Crystal; Case; Theory; Remark; Result
bare anatase-phase TiO₂ (101) substrate; Ta atom (bonded to 5 Cl, and to O of the surface) of intact adsorbed TaCl5, adsorbed at a surface density of 0.86 × 10¹⁴ per cm²; r2SCAN ΔSCF on r2SCAN+rVV10 geometries; "its lab check passed, but had no case like this; its calibration, in a metal, may not carry over; less sure for a transition metal in a compound"; core-level Ta 4f7/2 binding energy (from the vacuum level of the adsorbate-free surface, calibrated to one measured line) 32.25 eV
hexagonal GaN; defect pair of a substitutional Ca impurity at the Ga site and a substitutional F impurity at the N site, charge 0, spin 1/2, about C1 symmetry, nucleus: Ca with 1 F at 2.18 Å and 3 N at 2.21 to 2.24 Å, part of the defect, 3.12 Å from the atom with the most spin; r2SCAN on HSE06 geometries; this charge is never the stable one; "quadrupole coupling eQVzz/h of ⁴³Ca -1.83 MHz; net spin on the atom (in its Voronoi cell) 0.071 electrons"
Sn on Ga's site near the interface of amorphous HfO2 on amorphous InGa3Zn2O8; 2.6 Å into the amorphous InGa3Zn2O8 from interface 1, at a site bonded to 4 O; hybrid DFT (HSE06); "one site in one model; shallow levels aren't counted"; stable charge across the gap of amorphous InGa3Zn2O8 1 e
amorphous indium gallium zinc oxide with an atomic ratio of In:Ga:Zn = 3:2:1; "O atom (bonded to 1 In and 2 Ga; 2.50 Å from the defect) at an O vacancy holding one H (charge +1; as H on metal; the missing O was bonded to 1 In, 1 Ga and 1 Zn; nearest metals Ga at 1.8 Å, Zn at 1.9 Å, In at 2.3 Å, Ga at 3.2 Å and Ga at 3.5 Å)"; LAK on r2SCAN geometries; "such values missed their lab check; a learned potential made the glass"; quadrupole coupling C_Q of ¹⁷O 5.22 MHz
amorphous indium gallium zinc oxide with an atomic ratio of In:Ga:Zn = 1:4:1; "O atom (bonded to 2 Ga and 1 Zn; 2.91 Å from the defect) at an O vacancy holding two H (charge 0; as two H on metals; the missing O was bonded to 3 Ga; nearest metals Ga at 2.1 Å, Ga at 2.3 Å, Ga at 2.9 Å, Zn at 3.0 Å and Ga at 3.2 Å)"; LAK on r2SCAN geometries; "such values missed their lab check; a learned potential made the glass; includes a lasting rearrangement of the glass"; quadrupole coupling C_Q of ¹⁷O 4.22 MHz
F-passivated 2×1 Si(100) surface with each dimer atom capped by a single F; one impact of a neutral 15 eV Ar atom, incident along the surface normal, impact point 0.1 Å from the centre of the widest gap among the topmost atoms, path 1.89 Å from Si at 1.2 Å below the top and 0.15 Å from Si at 2.5 Å below the top, substrate at 0 K, depths relative to the highest host atom, positive downward; r2SCAN molecular dynamics; one trajectory, not a mean; "kinetic energy of the slab (at 1.3 fs) 0.00 eV; kinetic energy of the slab (at 8.9 fs) 0.00 eV; kinetic energy of the slab (at 16.6 fs) 0.00 eV; kinetic energy of the slab (at 24.2 fs) 0.01 eV; kinetic energy of the slab (at 31.9 fs) 0.03 eV; kinetic energy of the slab (at 39.9 fs) 0.09 eV"
hexagonal BN; defect pair of a substitutional C impurity at the B site and a substitutional C impurity at the B site, experimental lattice parameters, q = +1, point group C_2v; hybrid DFT (HSE06); -; "mean distance from C to 3 N neighbours (for the other of the defect's two C) 1.392 Å; mean distance from C to 3 N neighbours (for one of the defect's two C) 1.392 Å"
gas-phase proton-transfer reaction TaH₂Br₃ + H₂ → TaH₃Br₂ + HBr; -; ωB97M-V//ωB97X-D3(BJ); this method missed its lab check on transition metals' reaction enthalpies; "reaction enthalpy at 298 K 134.2 kJ/mol; Gibbs energy of reaction at 100 °C and 1 bar 119.6 kJ/mol; Gibbs energy of reaction at 200 °C and 1 bar 115.4 kJ/mol; Gibbs energy of reaction at 300 °C and 1 bar 111.2 kJ/mol; Gibbs energy of reaction at 400 °C and 1 bar 107.1 kJ/mol"
hydroxylated monoclinic HfO2(-111), with 2.3 terminal OH and 2.3 bridging OH per nm²; ordered monolayer of the silanetriol C18H40O3Si (O-H* + R-Si(OH)3 → O-Si(OH)2R* + H2O, R = octadecyl), 2.29 molecules per nm², 1 per cell; BEEF-vdW on rev-vdW-DF2 geometries; "not checked against measurements; the silanes aren't cross-linked; protons moved, so the layer isn't quite the equation's product; includes a rearrangement of the surface"; reaction energy per molecule (from the uncoated surface and the gas, negative if favourable) -2.39 eV
CH3 adsorbed on Si-terminated tetragonal MoSi2(112) precovered with 1.8 C6H6 per nm²; 1.65 nm² cell; rev-vdW-DF2; an adsorbed state may be short-lived; "shortest bond from adsorbate C to surface Si 1.91 Å; C-H bond length within the adsorbate 1.10 Å"
amorphous oxide of In and Zn in the atomic ratio 2:1; "O atom (bonded to 1 In and 2 Zn; 3.02 Å from the defect) at interstitial H (charge -1; as H on metal; nearest metals In at 1.8 Å, In at 2.1 Å, In at 2.4 Å, Zn at 3.0 Å and Zn at 3.1 Å)"; DFT (r2SCAN); "not checked against measurements; a learned potential made the glass; usually not the lowest form at this charge; without the cell's charged background, about 0.2 eV higher per unit of positive charge; with the core hole its sign may differ"; "initial-state O 1s binding-energy shift (relative to its element's mean in the defect-free film) -0.18 eV; initial-state O 1s binding-energy shift (relative to the same atom without the defect) 0.01 eV"
first intermediate in the aqueous cleavage of the Sn-O bond of Sn(CH3)2(OH)-OSn(OH)2CH3 (a cluster model of a tin-oxo resist) by HF2⁻; "3 further explicit waters, etchant at 1 mol/L, a path on which the metal first binds the new group; at this point: with the bond whole and a new group other than water on the metal"; ωB97M-V/SMD//B3LYP-D4; -; "Sn-O Wiberg bond order (bond to the leaving group) 0.66; intrinsic atomic orbital charge on the central Sn 1.76 e; intrinsic atomic orbital charge on the leaving O -1.02 e; Sn-F Wiberg bond order (new bond) 0.37"